Calculated properties

Mg2STe [Pmc2_1] / GGA-PBEsol / bulk elastic modulus: 45 GPa
AlGa4PAs4 [R3m] / PET-MAD-S 1.6 (machine-learned potential) / bulk elastic modulus: 67 GPa
In2SeS [P2/m] / GGA-PBEsol / bulk elastic modulus: 34 GPa
Mn2Rh3Ge [P-3m1], at 6 GPa / MACE-MPA-0 (machine-learned potential) / bulk elastic modulus: 238 GPa
AgRuNi2C [P4/mmm], keeping the MgRuNi2C lattice / GGA-PBEsol / bulk elastic modulus: 252 GPa
Sr5Bi2OTe [P4/mmm] / HSE06 hybrid DFT / bulk elastic modulus: 38 GPa
Fe2CoB2 [Immm] / SevenNet-0 (machine-learned potential) / bulk elastic modulus: 269 GPa
Ba2EuSb2 [P-3m1] / r2SCAN meta-GGA / bulk elastic modulus: 28 GPa
Sr4Pt3P [Pmm2] / GGA-PBEsol / bulk elastic modulus: 50 GPa
TaNb6WC4 [P3m1] / PET-OMAD-S (machine-learned potential) / bulk elastic modulus: 205 GPa
BaYLiTe3 [Cmcm] / GGA-PBEsol / bulk elastic modulus: 37 GPa
AlBr2I [C2/m] / rev-vdW-DF2 / bulk elastic modulus: 20 GPa
MgZn3S4 [P-43m] / GGA-PBEsol / bulk elastic modulus: 73 GPa
TaCrIr6 [P4/mmm] / GGA-PBEsol / bulk elastic modulus: 349 GPa
CrNi3S4 [P-43m] / r2SCAN meta-GGA / bulk elastic modulus: 60 GPa
Sc3PtAu2 [P4/mmm], keeping the Sc3PtNi2 lattice / GGA-PBEsol / bulk elastic modulus: 227 GPa
Zr5In2Cd [I4/mmm] / PET-OMat-S (machine-learned potential) / bulk elastic modulus: 92 GPa
sodium hydride [Fm-3m] / GGA-PBEsol / bulk elastic modulus: 24 GPa; vs lab value: bulk modulus = 19 GPa (NaCl)
AgBGeO4 [I-4] / MACE-MPA-0+D3(BJ) (machine-learned potential) / bulk elastic modulus: 115 GPa
LaPdIn2Si [I4mm] / PET-OMat-S (machine-learned potential) / bulk elastic modulus: 79 GPa
Ti2CoCu [I4/mmm] / GGA-PBEsol / bulk elastic modulus: 153 GPa
Cs2InH5 [P4/mmm] / GGA-PBEsol / bulk elastic modulus: 17 GPa
ReNi4 [I4/m] / r2SCAN meta-GGA / bulk elastic modulus: 272 GPa
ZnAlNSe [R3m] / optPBE-vdW / bulk elastic modulus: 99 GPa
ZrAl2N [Cmmm] / PET-OMAD-S (machine-learned potential) / bulk elastic modulus: 138 GPa
RbAuTeSe2 [C2/c], keeping the CsAuTeSe2 lattice / r2SCAN meta-GGA / bulk elastic modulus: 8 GPa
TaAg5Zn4 [P4/mmm] / MACE-MPA-0 (machine-learned potential) / bulk elastic modulus: 89 GPa
Zn2SbTi3O8 [R-3m] / r2SCAN meta-GGA / bulk elastic modulus: 157 GPa
Al5PAs3Sb [Imm2], keeping the Ga5PAs3Sb lattice / r2SCAN meta-GGA / bulk elastic modulus: 77 GPa
CaYSeS [R3m] / SevenNet-0 (machine-learned potential) / bulk elastic modulus: 67 GPa
SrHOBr [P6_3mc] / GGA-PBEsol / bulk elastic modulus: 37 GPa
K5AuAs2 [R-3m] / HSE06 hybrid DFT / bulk elastic modulus: 20 GPa